{"formula": "WTiSe2Te2", "sg": "P-6m2, hexagonal", "case": "neutral point defect F_i, supercell size: 24 atoms, reference: pure elements", "xc": "PET-MAD-S 1.6 (machine-learned potential)", "remark": "doubtful: it includes the strain energy of another functional's geometry", "E_form [eV]": -1.37}
{"formula": "MnNiP", "sg": "P-62m, hexagonal", "case": "neutral point defect V_Mn, supercell size: 27 atoms, reference: pure elements", "xc": "DFT (PBE)", "E_form [eV]": 0.55}
{"formula": "CoNiSi4", "sg": "P4/mmm, tetragonal", "case": "neutral point defect Si_Co, 24-atom supercell at -1% equibiaxial strain parallel to (001), pure elements as reservoirs", "xc": "DFT-LDA", "remark": "doubtful: it includes the strain energy of another functional's geometry", "E_form [eV]": 3.62}
{"formula": "ordered In0.5Ga0.5Sb0.5As0.5", "sg": "P3m1, trigonal", "case": "neutral point defect V_In, supercell size: 36 atoms, reference: pure elements", "xc": "WC", "remark": "doubtful: it includes the strain energy of another functional's geometry", "E_form [eV]": 3.04}
{"formula": "K3P", "sg": "P63/mmc, hexagonal", "case": "neutral point defect V_K (11-fold site), 24-atom simulation cell, K-rich chemical potentials", "xc": "PET-OMat-S (machine-learned potential)", "E_form [eV]": 0.47}
{"formula": "AgInCr4Se8", "sg": "F-43m", "case": "neutral Ag-on-Cr antisite, 28-atom cell, from the pure elements", "xc": "PET-OMat-S (machine-learned potential)", "E_form [eV]": 1.80}
{"formula": "ordered AgTiSi0.5Ge0.5", "sg": "Pmn21, orthorhombic", "case": "neutral point defect Si_Ag (next to 2 Ag, 3 Ge, 1 Si and 6 Ti), supercell size: 24 atoms, reference: pure elements", "xc": "PET-OMat-S (machine-learned potential)", "E_form [eV]": 0.32}
{"formula": "Ge3Si2C3", "sg": "P3m1, trigonal", "case": "neutral point defect O_i, supercell size: 32 atoms, reference: pure elements", "xc": "PBE+D3(BJ)", "remark": "doubtful: it includes the strain energy of another functional's geometry", "E_form [eV]": -1.31}
{"formula": "In4YGaAl6N12", "sg": "P1, triclinic", "case": "neutral point defect V_N (site 2 of 12), supercell size: 24 atoms, reference: pure elements", "xc": "DFT (PBE)", "remark": "doubtful: it includes the strain energy of another functional's geometry", "E_form [eV]": 3.51}
{"formula": "Ca3In2As4", "sg": "Pnnm, orthorhombic", "case": "neutral point defect In_As (6-fold site), supercell size: 36 atoms, reference: pure elements", "xc": "DFT (PBEsol)", "remark": "doubtful", "E_form [eV]": 2.18}
{"formula": "InGaTe2", "sg": "Pm", "case": "neutral Ga vacancy (site 3 of 3), 24-atom cell, from the pure elements", "xc": "r2SCAN meta-GGA", "remark": "doubtful: it includes the strain energy of another functional's geometry", "E_form [eV]": -0.32}
{"formula": "In5Sn", "sg": "R32", "case": "neutral Sn-on-In antisite (next to 10 In and 2 Sn), under +2% of biaxial strain in the (0001) plane, 24-atom cell, Sn-rich", "xc": "SevenNet-l3i5 (machine-learned potential)", "E_form [eV]": 0.01}
{"formula": "Zr2CSn MAX phase", "sg": "P63/mmc, hexagonal", "case": "neutral point defect V_C, supercell size: 32 atoms, reference: pure elements", "xc": "r2SCAN meta-GGA", "E_form [eV]": 3.36}
{"formula": "ordered Hf0.5Ti0.5NCl", "sg": "Pmm2, orthorhombic", "case": "neutral point defect V_Cl (next to 2 Ti), supercell size: 24 atoms, reference: pure elements", "xc": "DFT (PBEsol)", "remark": "doubtful: it includes the strain energy of another functional's geometry", "E_form [eV]": 3.37}
{"formula": "In2GaAlO6", "sg": "P-6m2", "case": "neutral Ga interstitial, 30-atom cell, from the pure elements", "xc": "DFT (PBE)", "E_form [eV]": 4.43}
{"formula": "K2TaNbO6", "sg": "P4/mmm", "case": "neutral H interstitial, 40-atom cell, from the pure elements", "xc": "MACE-MPA-0 (machine-learned potential)", "E_form [eV]": 2.45}